Q: What does PBE0 give for a complex of a tin substitutional on hafnium and a calcium substitutional on hafnium in m-hafnium(IV) oxide (remark: the host may rearrange around Ca_Hf–Sn_Hf(0))?
A: The ε(0/2-) − E$_v$ is 1.71 eV.